[DD-PBE0 on r2SCAN+rVV10 geometries] anatase TiO2:Mg (1 Mg replacing Ti, 1 O vacancy, 16-formula-unit cell), lowest-energy ordering sampled, stress-free Pm structure (remark: not checked against measurements): calculated band-gap energy = 3.78 eV
[DFT (LDA)] antipolar orthorhombic (Pbca) HfO2 with Sc on 6.25% of the cation sites and compensating vacancies on 1.56% of the O sites, clamped to the polar phase's (001) plane at -3% biaxial strain, in its own lowest orientation, one quasi-random Hf30Sc2O63 cell (remark: not checked against measurements): calculated band-gap energy (counting any defect levels) = 3.52 eV
[hybrid DFT (HSE06)] polar orthorhombic (Pca21) ZrO2 with S on 6.25% of the anion sites, Zr32O60S4 supercell, cell shape and volume relaxed to zero stress (remark: not checked against measurements): calculated band-gap energy (counting any defect levels) = 3.52 eV
[HSE06 on r2SCAN+rVV10 geometries] antipolar orthorhombic (Pbca) HfO2 with Ba on 3.12% of the cation sites and compensating vacancies on 1.56% of the O sites, stress-free, one quasi-random Hf31BaO63 cell (remark: not checked against measurements): calculated band-gap energy (counting any defect levels) = 5.84 eV
[HSE06 on r2SCAN+rVV10 geometries] HfO2, polar orthorhombic phase (Pca21), biaxial strain -3% in the (001) film plane, domain-wall-free switching through Pbcm with oxygen anions penetrating the cation planes: calculated band-gap energy (at the transition state) = 5.62 eV
[HSE06 on r2SCAN+rVV10 geometries] cation-deficient wurtzite Al0.75Sc0.25N with 2.08% of cation sites vacant to compensate Hf on 6.25% of cation sites, 0 GPa, one Al32Sc12Hf3N48 quasirandom supercell, spatially uniform +P to −P switching through P6_3/mmc: calculated band-gap energy (at the transition state) = 3.02 eV
[rev-vdW-DF2 with spin-orbit coupling] 3-layer stack of GaS in AbbA BaaB AbbA stacking, atomic planes listed from the bottom, A/B/C for anions and a/b/c for cations (remark: not checked against measurements): calculated band-gap energy = 1.86 eV
[HSE06 on r2SCAN+rVV10 geometries] polar o-ZrO2 co-doped with cation-site Al (6.25%) and anion-site F (3.12%), σ = 0, Zr30Al2O62F2 SQS (one configuration), homogeneous P reversal through P4_2/nmc: calculated band-gap energy (at the transition state) = 5.68 eV
[DD-PBE0 on r2SCAN+rVV10 geometries] (Dy + F)-doped rutile TiO2 (8-f.u. cell, 1 Ti replaced with Dy, 1 O replaced with F), lowest-energy config. found, stress = 0, SG Cm (remark: not checked against measurements; 4f levels left out): calculated band-gap energy = 3.60 eV
[HSE06 on r2SCAN+rVV10 geometries] polar orthorhombic (Pca21) HfO2 with Mg on 3.12% of the cation sites and compensating vacancies on 1.56% of the O sites, film orientation (111), biaxial strain +2%, one Hf31MgO63 SQS, switching path: uniform, polar ↔ spacer layer swap (remark: another path to the same state is lower): calculated band-gap energy (at the transition state) = 5.62 eV
[r2SCAN+rVV10] polar orthorhombic ZrO2 (space group 29) with a cation-site Ti fraction of 6.25%, (001) epitaxial film, +3% biaxial strain, alloy modeled by one Zr30Ti2O64 SQS (remark: not checked against measurements): calculated band-gap energy (counting any defect levels) = 3.53 eV
[HSE06 on r2SCAN+rVV10 geometries] P21/c ZrO2 with 6.25% of the cations replaced by Gd, charge-balanced by O vacancies at 1.56% site concentration, on a (001) polar-phase template at +2% epitaxial strain, in its own energetically favored orientation, one Zr30Gd2O63 quasirandom configuration (remark: not checked against measurements; 4f levels left out): calculated band-gap energy (counting any defect levels) = 5.16 eV
[DD-PBE0 on r2SCAN+rVV10 geometries] anatase TiO2 supercell of 8 formula units with 1 Y and 1 P substituting for Ti, lowest-energy config. found, stress = 0, SG Cm (remark: not checked against measurements; the anatase cell is partly reconstructed): calculated band-gap energy = 3.84 eV
[HSE06 on r2SCAN+rVV10 geometries] layered hexagonal (held flat) AlN with Sc on 25% of the cation sites, with the dopants confined to every second basal plane, stress-free, Al36Sc12N48 cell (remark: this method missed its lab check): calculated band-gap energy (counting any defect levels) = 3.54 eV
[HSE06 on r2SCAN+rVV10 geometries] wurtzite GaN with B on 8.33% of the cation sites, (0001) film at +2% biaxial strain, one quasi-random Ga44B4N48 cell (remark: this method missed its lab check): calculated band-gap energy (counting any defect levels) = 3.25 eV
[DFT (r2SCAN)] antipolar orthorhombic (Pbca) ZrO2 with Sc on 6.25% of the cation sites and compensating vacancies on 1.56% of the O sites, clamped to the polar phase's (001) plane at 0% biaxial strain, in its own lowest orientation, one quasi-random Zr30Sc2O63 cell (remark: not checked against measurements): calculated band-gap energy (counting any defect levels) = 3.92 eV
[DD-PBE0 on r2SCAN+rVV10 geometries] (100)-oriented TiO2/SiO2 superlattice in the rutile structure, 2 and 2 cation planes in turn, stress-free, space group Pmn21 (remark: not checked against measurements): calculated band-gap energy = 3.34 eV
[HSE06 on r2SCAN+rVV10 geometries] non-polar orthorhombic (Pbcn) Hf0.5Zr0.5O2 with Sc on 6.25% of the cation sites, compensating vacancies on 1.56% of the O sites and uncompensated vacancies on 1.56% of the O sites, 0 GPa, Hf15Zr15Sc2O62 quasirandom supercell, single configuration (remark: not checked against measurements; an electronic state is unsure): calculated band-gap energy (counting any defect levels) = 1.97 eV
[HSE06 on r2SCAN+rVV10 geometries] Lu-substituted wurtzite GaN (8.33% cation-site substitution), 0 GPa, Ga44Lu4N48 quasirandom supercell, single configuration (remark: this method missed its lab check): calculated band-gap energy (counting any defect levels) = 3.27 eV
[r2SCAN+rVV10] anatase TiO2:Al (2 Al replacing Ti, 1 O vacancy, 8-formula-unit cell), lowest arrangement found, (101) film at -2% biaxial strain, space group P-1 (remark: not checked against measurements; the anatase cell is partly reconstructed; functionals give different space groups; for one orientation of the dopants): calculated band-gap energy = 3.15 eV
[HSE06 on r2SCAN+rVV10 geometries] Ga-doped tetragonal (P42/nmc) Hf0.5Zr0.5O2 with Ga on 6.25% of cation sites and compensating vacancies on 1.56% of O sites, on a (111) polar-phase template at 0% epitaxial strain, in its own energetically favored orientation, one Hf15Zr15Ga2O63 quasirandom configuration (remark: not checked against measurements; the tetragonal cell is distorted, and is tetragonal only on average): calculated band-gap energy (counting any defect levels) = 5.79 eV
[HSE06 on r2SCAN+rVV10 geometries] Sb-doped tetragonal (P42/nmc) ZrO2 with Sb on 18.8% of cation sites and compensating vacancies on 4.69% of O sites, 0 GPa, Zr26Sb6O61 quasirandom supercell, single configuration (remark: not checked against measurements; the tetragonal cell is distorted, and is tetragonal only on average): calculated band-gap energy (counting any defect levels) = 3.99 eV
[DFT (LDA)] NaCl-type AlN with 8.33% Zn and 8.33% Zr substitution on the cation sublattice, 0 GPa, Al40Zn4Zr4N48 quasirandom supercell, single configuration (remark: the same calculation in HSE06 missed its lab check): calculated band-gap energy (counting any defect levels) = 1.79 eV
[HSE06 on r2SCAN+rVV10 geometries] TiO2:Hf (rutile, 1 Hf_Ti in 8 f.u.), space group C2/m, zero stress (remark: not checked against measurements): calculated band-gap energy = 3.54 eV
[hybrid DFT (HSE06)] P21/c ZrO2 with 18.8% of the cations replaced by Tm, charge-balanced by O vacancies at 4.69% site concentration, 0 GPa, Zr26Tm6O61 quasirandom supercell, single configuration (remark: not checked against measurements; the monoclinic phase is strongly distorted; 4f levels left out): calculated band-gap energy (counting any defect levels) = 5.28 eV
[r2SCAN+rVV10] (110) 180° domain wall in orthorhombic Pca21 Hf0.5Zr0.5O2, with the tetragonal pattern kept and the polar layers shifted by half a cell, cations ordered in planes that alternate along c (remark: not checked against measurements): calculated band-gap energy (of a single domain, on the supercell's k-mesh) = 4.52 eV, calculated band-gap energy (with the walls, on the supercell's k-mesh) = 4.51 eV, ΔE_VBM relative to a single domain = 0.03 eV, CBO relative to a single domain = 0.02 eV
[HSE06 on r2SCAN+rVV10 geometries] cation-deficient wurtzite Zn0.67Mg0.33O with 2.08% of cation sites vacant to compensate Sn on 2.08% of cation sites, 0 GPa, Zn30Mg16SnO48 quasirandom supercell, single configuration (remark: this method missed its lab check): calculated band-gap energy (counting any defect levels) = 2.85 eV
[DFT (PBEsol)] Sr-doped tetragonal (P42/nmc) Hf0.5Zr0.5O2 with Sr on 3.12% of cation sites and compensating vacancies on 1.56% of O sites, on a (001) polar-phase template at 0% epitaxial strain, in its own energetically favored orientation, one Zr16Hf15SrO63 quasirandom configuration (remark: not checked against measurements; the tetragonal cell is distorted, and is tetragonal only on average): calculated band-gap energy (counting any defect levels) = 3.96 eV
[DD-PBE0 on r2SCAN+rVV10 geometries] Sr3Ti2O7:Pb (Ruddlesden-Popper structure, 1 Pb in place of Sr per 2 f.u.), unstressed P1 phase (remark: not checked against measurements): calculated band-gap energy = 2.67 eV
[r2SCAN+rVV10] polar orthorhombic (Pca21) ZrO2 with La on 6.25% of the cation sites and compensating vacancies on 1.56% of the O sites, (001) epitaxial film, -2% biaxial strain, alloy modeled by one Zr30La2O63 SQS (remark: not checked against measurements): calculated band-gap energy (counting any defect levels) = 3.93 eV
[HSE06 on r2SCAN+rVV10 geometries] polar orthorhombic (Pca21) Hf0.5Zr0.5O2 with Gd on 6.25% of the cation sites and compensating vacancies on 1.56% of the O sites, (111) film at -2% biaxial strain, one quasi-random Hf15Zr15Gd2O63 cell, uniform polarization reversal with the polar and spacer layers swapping roles (remark: 4f levels left out): calculated band-gap energy (at the transition state) = 5.10 eV
[DFT (LDA)] rock salt Ga0.75Sc0.25N with Gd on 16.7% of the cation sites, stress-free, one quasi-random Ga28Sc12Gd8N48 cell (remark: the same calculation in HSE06 missed its lab check; 4f levels left out): calculated band-gap energy (counting any defect levels) = 1.46 eV